Relaxed structures from a DFT study of SiH2Cl adsorbed on Ru/Si-terminated CsCl-type RuSi(110) precovered with 14.4 Si per nm²

They can include metastable forms and reference structures, such as a clean host or a free molecule. Learned potentials proposed many of the starting structures, and made any amorphous part.

A slab (ClH2Ru32Si47), relaxed in rev-vdW-DF2 with the first 32 atoms held:
82
Lattice="10.1525 0 0 -3.3842 9.5719 0 0 0 25" pbc="T T F"
Ru 0.846 1.196 6
Si 3.384 1.196 6
Ru 5.922 1.196 6
Si 8.46 1.196 6
Si 0 3.59 6
Ru 2.538 3.59 6
Si 5.076 3.59 6
Ru 7.614 3.59 6
Ru -0.846 5.982 6
Si 1.692 5.982 6
Ru 4.23 5.982 6
Si 6.768 5.982 6
Si -1.692 8.375 6
Ru 0.846 8.375 6
Si 3.384 8.375 6
Ru 5.922 8.375 6
Si 0 0 8.072
Ru 2.538 0 8.072
Si 5.076 0 8.072
Ru 7.614 0 8.072
Ru -0.846 2.393 8.072
Si 1.692 2.393 8.072
Ru 4.23 2.393 8.072
Si 6.768 2.393 8.072
Si -1.692 4.786 8.072
Ru 0.846 4.786 8.072
Si 3.384 4.786 8.072
Ru 5.922 4.786 8.072
Ru -2.538 7.179 8.072
Si 0 7.179 8.072
Ru 2.538 7.179 8.072
Si 5.076 7.179 8.072
Si -0.02 3.54 10.148
Ru 2.551 3.585 10.12
Si 5.096 3.623 10.136
Ru 7.609 3.581 10.117
Ru -0.855 5.972 10.146
Si 6.801 6.026 10.132
Si -1.668 8.409 10.139
Ru 0.832 8.372 10.132
Ru 5.925 8.378 10.12
Si 8.429 1.149 10.168
Ru 0.849 1.192 10.155
Si 3.402 1.222 10.18
Ru 5.906 1.192 10.16
Si 1.66 5.934 10.176
Ru 4.222 5.987 10.151
Si 3.361 8.329 10.163
Si 0.012 0.025 12.215
Ru 2.649 0.138 12.246
Ru 9.158 2.259 12.208
Si 1.712 2.364 12.19
Si 6.729 2.44 12.154
Ru 4.288 2.572 12.238
Ru 0.777 4.592 12.186
Si -1.649 4.739 12.175
Si 3.404 4.835 12.219
Ru 6.025 4.92 12.185
Ru 2.365 7.053 12.228
Si -0.057 7.194 12.182
Si 5.084 7.155 12.188
Ru -2.479 7.336 12.201
Ru 4.161 9.388 12.204
Si 1.732 9.519 12.179
Si 4.16 1.08 14.217
Si 7.53 5.871 14.27
Si 6.434 0.23 14.433
Si -0.143 1.361 14.44
Si 7.764 2.166 14.425
Si -0.322 5.097 14.403
Si 1.208 3.316 14.468
Si 3.729 3.572 14.514
Si 6.133 3.974 14.482
Si 3.213 6.161 14.456
Si 0.991 7.054 14.478
Si 4.651 8.08 14.49
Si -2.949 8.388 14.458
Si -0.585 8.847 14.959
Si -0.482 9.491 17.211
H 2.13 1.182 17.437
H 4.305 0.104 17.693
Cl -1.373 8.005 18.38

A slab (ClH2Ru32Si47), relaxed in rev-vdW-DF2 with the first 32 atoms held:
82
Lattice="10.1525 0 0 -3.3842 9.5719 0 0 0 25" pbc="T T F"
Ru 0.846 1.196 6
Si 3.384 1.196 6
Ru 5.922 1.196 6
Si 8.46 1.196 6
Si 0 3.59 6
Ru 2.538 3.59 6
Si 5.076 3.59 6
Ru 7.614 3.59 6
Ru -0.846 5.982 6
Si 1.692 5.982 6
Ru 4.23 5.982 6
Si 6.768 5.982 6
Si -1.692 8.375 6
Ru 0.846 8.375 6
Si 3.384 8.375 6
Ru 5.922 8.375 6
Si 0 0 8.072
Ru 2.538 0 8.072
Si 5.076 0 8.072
Ru 7.614 0 8.072
Ru -0.846 2.393 8.072
Si 1.692 2.393 8.072
Ru 4.23 2.393 8.072
Si 6.768 2.393 8.072
Si -1.692 4.786 8.072
Ru 0.846 4.786 8.072
Si 3.384 4.786 8.072
Ru 5.922 4.786 8.072
Ru -2.538 7.179 8.072
Si 0 7.179 8.072
Ru 2.538 7.179 8.072
Si 5.076 7.179 8.072
Ru 0.861 1.191 10.14
Si 3.416 1.231 10.142
Ru 7.6 3.59 10.114
Ru -0.857 5.983 10.145
Ru 4.229 5.986 10.145
Si 6.796 6.022 10.122
Si -1.672 8.404 10.133
Ru 0.849 8.372 10.132
Ru 5.922 8.383 10.131
Si 8.429 1.143 10.153
Ru 5.902 1.201 10.173
Si -0.028 3.537 10.153
Ru 2.562 3.582 10.153
Si 5.08 3.608 10.16
Si 1.668 5.93 10.179
Si 3.359 8.326 10.171
Si 6.722 2.458 12.137
Si -0.044 7.211 12.14
Si 0.028 0.029 12.219
Ru 2.633 0.136 12.207
Ru 9.143 2.242 12.168
Si 1.692 2.36 12.177
Ru 0.747 4.591 12.196
Si -1.665 4.742 12.16
Si 3.423 4.833 12.238
Ru 6.012 4.944 12.193
Ru 2.372 7.025 12.235
Si 5.089 7.165 12.174
Ru -2.475 7.333 12.221
Ru 4.137 9.386 12.224
Si 1.714 9.516 12.197
Ru 4.292 2.588 12.355
Si 7.357 5.736 14.247
Si 4 0.936 14.3
Si -0.2 1.255 14.436
Si 7.713 2.028 14.357
Si 1.107 3.226 14.447
Si 5.97 3.724 14.358
Si -0.483 4.929 14.424
Si 0.908 6.825 14.414
Si -0.757 8.586 14.449
Si 6.316 0.143 14.456
Si 3.141 6.025 14.511
Si 4.486 7.968 14.465
Si 7.009 8.218 14.505
Si 3.544 3.456 14.768
Si 3.827 3.021 17.054
H 4.955 2.075 17.314
Cl 2.087 2.166 17.849
H 4.07 4.29 17.813

A slab (ClH2Ru32Si47), relaxed in rev-vdW-DF2 with the first 32 atoms held:
82
Lattice="10.1525 0 0 -3.3842 9.5719 0 0 0 25" pbc="T T F"
Ru 0.846 1.196 6
Si 3.384 1.196 6
Ru 5.922 1.196 6
Si 8.46 1.196 6
Si 0 3.59 6
Ru 2.538 3.59 6
Si 5.076 3.59 6
Ru 7.614 3.59 6
Ru -0.846 5.982 6
Si 1.692 5.982 6
Ru 4.23 5.982 6
Si 6.768 5.982 6
Si -1.692 8.375 6
Ru 0.846 8.375 6
Si 3.384 8.375 6
Ru 5.922 8.375 6
Si 0 0 8.072
Ru 2.538 0 8.072
Si 5.076 0 8.072
Ru 7.614 0 8.072
Ru -0.846 2.393 8.072
Si 1.692 2.393 8.072
Ru 4.23 2.393 8.072
Si 6.768 2.393 8.072
Si -1.692 4.786 8.072
Ru 0.846 4.786 8.072
Si 3.384 4.786 8.072
Ru 5.922 4.786 8.072
Ru -2.538 7.179 8.072
Si 0 7.179 8.072
Ru 2.538 7.179 8.072
Si 5.076 7.179 8.072
Ru 0.84 1.197 10.144
Si -0.021 3.542 10.147
Ru 2.551 3.584 10.12
Si 5.095 3.622 10.139
Ru 7.605 3.583 10.118
Ru -0.856 5.973 10.148
Si 6.801 6.024 10.133
Si -1.666 8.409 10.137
Ru 0.838 8.365 10.128
Ru 5.924 8.375 10.122
Si 8.428 1.149 10.165
Si 3.402 1.222 10.17
Ru 5.906 1.19 10.162
Si 1.661 5.935 10.177
Ru 4.223 5.986 10.155
Si 3.363 8.329 10.166
Si 0.021 0.031 12.207
Ru 2.647 0.143 12.208
Ru 9.158 2.26 12.203
Si 1.706 2.365 12.189
Si 6.728 2.442 12.155
Ru 4.287 2.571 12.241
Ru 0.78 4.593 12.187
Si -1.646 4.738 12.175
Si 3.404 4.832 12.221
Ru 6.029 4.924 12.193
Ru 2.37 7.052 12.232
Si -0.055 7.206 12.184
Si 5.086 7.157 12.194
Ru -2.475 7.343 12.208
Ru 4.163 9.389 12.212
Si 1.731 9.515 12.182
Si 4.141 1.052 14.215
Si 7.531 5.874 14.267
Si 6.43 0.225 14.44
Si -0.129 1.367 14.43
Si 7.77 2.156 14.421
Si -0.322 5.088 14.402
Si 1.221 3.317 14.475
Si 3.734 3.571 14.512
Si 6.14 3.967 14.486
Si 3.23 6.165 14.455
Si 0.998 7.04 14.478
Si 4.668 8.092 14.499
Si -2.908 8.418 14.458
Si -0.545 8.832 15.056
Si -0.399 9.283 17.361
H 4.363 0.114 17.777
Cl 1.722 1.33 17.776
H -0.871 8.153 18.22

A slab (ClH2Ru32Si47), relaxed in rev-vdW-DF2 with the first 32 atoms held:
82
Lattice="10.1525 0 0 -3.3842 9.5719 0 0 0 25" pbc="T T F"
Ru 0.846 1.196 6
Si 3.384 1.196 6
Ru 5.922 1.196 6
Si 8.46 1.196 6
Si 0 3.59 6
Ru 2.538 3.59 6
Si 5.076 3.59 6
Ru 7.614 3.59 6
Ru -0.846 5.982 6
Si 1.692 5.982 6
Ru 4.23 5.982 6
Si 6.768 5.982 6
Si -1.692 8.375 6
Ru 0.846 8.375 6
Si 3.384 8.375 6
Ru 5.922 8.375 6
Si 0 0 8.072
Ru 2.538 0 8.072
Si 5.076 0 8.072
Ru 7.614 0 8.072
Ru -0.846 2.393 8.072
Si 1.692 2.393 8.072
Ru 4.23 2.393 8.072
Si 6.768 2.393 8.072
Si -1.692 4.786 8.072
Ru 0.846 4.786 8.072
Si 3.384 4.786 8.072
Ru 5.922 4.786 8.072
Ru -2.538 7.179 8.072
Si 0 7.179 8.072
Ru 2.538 7.179 8.072
Si 5.076 7.179 8.072
Ru 0.86 1.191 10.141
Si 3.416 1.231 10.143
Ru 7.6 3.591 10.114
Ru -0.856 5.983 10.145
Ru 4.228 5.987 10.146
Si 6.796 6.022 10.122
Si -1.672 8.404 10.133
Ru 0.848 8.372 10.132
Ru 5.921 8.383 10.131
Si 8.429 1.143 10.153
Ru 5.903 1.2 10.172
Si -0.028 3.537 10.153
Ru 2.561 3.582 10.152
Si 5.081 3.608 10.159
Si 1.668 5.93 10.18
Si 3.358 8.326 10.171
Si 6.722 2.457 12.136
Si -0.045 7.211 12.141
Si 0.027 0.029 12.219
Ru 2.632 0.135 12.207
Ru 9.141 2.242 12.168
Si 1.692 2.359 12.177
Ru 0.748 4.59 12.196
Si -1.665 4.742 12.16
Si 3.423 4.83 12.238
Ru 6.011 4.942 12.192
Ru 2.371 7.025 12.236
Si 5.088 7.165 12.174
Ru -2.477 7.331 12.219
Ru 4.136 9.386 12.225
Si 1.713 9.516 12.196
Ru 4.293 2.584 12.347
Si 7.36 5.736 14.246
Si 4 0.936 14.298
Si -0.201 1.256 14.436
Si 7.712 2.028 14.358
Si 1.11 3.225 14.447
Si 5.971 3.728 14.359
Si -0.48 4.928 14.424
Si 0.91 6.827 14.415
Si 6.315 0.144 14.456
Si 3.143 6.024 14.51
Si 4.487 7.969 14.464
Si 7.009 8.22 14.503
Si -0.755 8.587 14.451
Si 3.549 3.449 14.77
Si 3.816 3.027 17.063
H 4.943 2.085 17.339
Cl 2.072 2.171 17.845
H 4.048 4.3 17.817
